DFT results

GeN₄Sc₂Zn [I4̄2m, No. 121], keeping the ZnGa₂GeN₄ lattice by M11 => calculated E_gap 8.88 eV
Ir₃Rh₅ [P4/mmm, No. 123] by r²SCAN-L => volume per atom 14.2 Å³ per atom
CoFe₁₀Pd [C2/m, No. 12], uniaxial ε_[010] = +2%, ε⊥ = 0 by r²SCAN => electronic density of states near the Fermi level (within about 0.4 eV) 0.555 states/eV per atom, spin polarisation near the Fermi level -54.54 %, maximum site-projected spin moment 3.040 μ_B, E(ε) − E(0) 3.637 meV per atom, stress along the uniaxial loading direction (positive for tension) 4.549 GPa
Bi₂Cu₂O₄Se₂Zr [I4/mmm, No. 139] by WC (remark: doubtful: it includes the strain energy of another functional's geometry) => ΔHf -1.41 eV per atom
rock-salt TaC [Fm-3m], +1.6% uniaxial strain along [110] by HSE06 => electronic density of states near the Fermi level (within about 0.2 eV) 0.253 states/eV per atom, mean Fermi velocity ⟨vF⟩ 11.80 10⁵ m/s, E(ε) − E(0) 4.533 meV per atom, stress along the uniaxial loading direction (positive for tension) 8.256 GPa
Al₆CoTi [P6̄m2, No. 187] by MACE-MPA-0 (machine-learned potential) => volume per atom 15.5 Å³ per atom
OSc₃Zn [Cmcm, No. 63] by r²SCAN => ΔHf -1.51 eV per atom
Al₂GaIn₃PSb₅ [Cm, No. 8] by MS0 => volume per atom 30.4 Å³ per atom
Co₄Ni₃Pt [Pmm2, No. 25], (010) plane strained biaxially by -1% by PBEsol => maximum distance from Pt to its first-shell neighbors 2.579 Å, relative change in the (010) interplanar spacing 1.183 %
CoCu₂GaSc₄ [R3̄m, No. 166], (101̄0) plane strained biaxially by -1.2% by r²SCAN => unit cell dimension c 22.10 Å, mass per unit volume 5.439 g/cm^3, average nearest-neighbor distance 2.697 Å, minimum first-shell distance around Ga 2.839 Å, maximum distance from Ga to its first-shell neighbors 3.232 Å, relative change in the (101̄0) interplanar spacing 1.087 %
BiIn [P6̄m2, No. 187], uniaxial ε_[0001] = +2%, ε⊥ = 0 by r²SCAN+D3(BJ) (remark: doubtful: the k-mesh, or the interpolation on it, may be too coarse) => electronic density of states near the Fermi level (within about 0.2 eV) 0.502 states/eV per atom, E(ε) − E(0) 1.025 meV per atom, stress along the uniaxial loading direction (positive for tension) 1.556 GPa
InPd₆V [P4/mmm, No. 123] by r²SCAN+D3(BJ) => net spin moment 0.14 Bohr magnetons per atom
CFN [Imm2, No. 44], at 1 gigapascals by r²SCAN+D3(BJ) (remark: doubtful) => harmonic average of the effective mass of holes over crystal directions 3.080 mₑ
MgTaRuPt [F-43m] by r²SCAN (remark: doubtful: the cell is unstable against strain in DFT) => elastic stiffness constant C11 150.4 GPa, elastic stiffness constant C12 240.5 GPa, elastic stiffness constant C44 98.42 GPa
Ni₃PdSc₄ [R3̄m, No. 166], (0001) plane strained biaxially by -2% by MACE-MPA-0 (machine-learned potential) => volume per atom 16.2 Å³ per atom
O₂SnV [R3̄m, No. 166] by HISS => net spin moment 0.50 Bohr magnetons per atom